fluorinated monoclinic HfO2(001), with 7.6 bridging F per nm², then modified (added HF: 0.9 per nm²), recoil ejection of HfF from the surface, kick along the outward normal to the group HfF as a whole, which has 4 Hf-O and 2 Hf-F bonds to the surface and whose Hf lies 1.74 Å below the highest atom, 1.06 nm² cell at 0 K
functional: r2SCAN molecular dynamics
remark: not checked against measurements
outward translational energy of desorbed HfF3(OH) (estimated, 17.62 eV recoil): 6.46 eV
outward translational energy of desorbed HfF3(OH) (estimated, 29.37 eV recoil): 17.48 eV